Simulation summary

Crystal, System, Method, Remark, Result
amorphous Si3N4 with 4.3 F and 4.3 NH per nm², "C atom (bonded to H and 2 C; one of 5 alike) of intact adsorbed aniline, coverage 0.86 per nm²", HSE06 ΔSCF on r2SCAN+rVV10 geometries, "not checked against measurements; one small patch, and a learned potential made the glass; the surface is metastable, as it has a lower form", "core-level C 1s binding-energy shift relative to C bonded to H and 2 C in gaseous aniline, a mean over 5 such atoms 0.03 eV"
SiO2 on the polar faces of 4H-SiC, C atom (bonded to 4 Si at 1.87 to 1.97 Å; 3.1 Å from the defect's centre; 1.3 Å into the 4H-SiC from the interface at the Si face (0001) of 4H-SiC) at a C vacancy (charge +2; 3.8 Å into the 4H-SiC from the interface at the Si face (0001) of 4H-SiC) in a stack, PBEsol ΔSCF on HSE06 geometries, atoms' shifts narrowly missed their lab check; one small model of the interface, "E_B(C 1s, with defect) − E_B(C 1s, same atom without defect) 0.85 eV; initial-state C 1s binding energy shift relative to the same atom in the defect-free structure 1.02 eV; core-hole screening contribution to the C 1s shift with respect to the same atom in the absence of the defect -0.17 eV"
amorphous SiO2 bearing 2.1 trimethylsiloxy (OSiMe3) groups and 2.1 OH per nm², "C atom (in C5H8O2; bonded to H and 2 C) of reacted acetylacetone (enol) (turned into C6H11O2 (with CH3 from the slab, on Si)), surface coverage 0.69 nm⁻²", r2SCAN ΔSCF on r2SCAN+rVV10 geometries, "not checked against measurements; one small patch, and a learned potential made the glass; the surface is metastable, as it has a lower form; other products may be lower", C 1s XPS chemical shift vs. C bonded to H and 2 C in the free acetylacetone (Hacac) molecule -1.42 eV; initial-state part of the C 1s shift (relative to C bonded to H and 2 C in gaseous Hacac) -0.63 eV; final-state (screening) part of the C 1s shift (relative to C bonded to H and 2 C in gaseous Hacac) -0.79 eV
clean Mo(110) surface, "C atom (bonded to 2 H, C and Si) of intact adsorbed (3-aminopropyl)triethoxysilane, surface coverage 0.65 nm⁻²", r2SCAN ΔSCF on r2SCAN+rVV10 geometries, not checked against measurements, "core-level C 1s binding-energy shift (relative to C bonded to 2 H, C and Si in gaseous APTES, after adding the adsorbate-free surface's work function) -0.01 eV; initial-state part of the C 1s shift (relative to C bonded to 2 H, C and Si in gaseous APTES, after adding the adsorbate-free surface's work function) 2.65 eV; final-state (screening) part of the C 1s shift (relative to C bonded to 2 H, C and Si in gaseous APTES, after adding the adsorbate-free surface's work function) -2.66 eV"
clean Cu(111) surface, "C atom (in C2H6N; bonded to 3 H and N; one of 2 alike) of reacted Sn(NMe2)4 (split into C6H18N3Sn (on Cu) and C2H6N (on Cu)), surface coverage 0.67 nm⁻²", PBEsol ΔSCF on r2SCAN+rVV10 geometries, not checked against measurements; other products may be lower, C 1s BE shift vs. C bonded to 3 H and N in Sn(NMe2)4(g) (WF of adsorbate-free surface added) -1.10 eV
clean Al(111) surface, "C atom (in C4H10Ga; bonded to 2 H, C and Ga; one of 2 alike) of reacted GaEt3 (split into C4H10Ga (on Al) and C2H5 (on Al)), surface coverage 0.91 nm⁻²", PBEsol ΔSCF on r2SCAN+rVV10 geometries, not checked against measurements; other products may be lower, "core-level C 1s binding-energy shift (relative to C bonded to 2 H, C and Ga in gaseous GaEt3, after adding the adsorbate-free surface's work function) -1.82 eV"
amorphous HfO2 with 6.7 F atoms/nm², "C atom (bonded to 3 H and Si; one of 2 alike) of intact adsorbed SiMe2(NMe2)2, surface coverage 0.84 nm⁻²", PBEsol ΔSCF on r2SCAN+rVV10 geometries, "not checked against measurements; one small patch, and a learned potential made the glass; the surface is metastable, as it has a lower form", C 1s binding energy shift relative to C bonded to 3 H and one Si in gas-phase SiMe2(NMe2)2 0.86 eV
bare AlN (10-10) substrate, "C atom (bonded to 3 C and Ru; one of 2 alike) of intact adsorbed Ru(EtCp)2, surface coverage 0.59 nm⁻²", PBEsol ΔSCF on r2SCAN+rVV10 geometries, "not checked against measurements; partly dissociated, with a bond stretched by over 18%", core-level C 1s binding-energy shift (relative to C bonded to 3 C and Ru in gaseous Ru(EtCp)2) -0.41 eV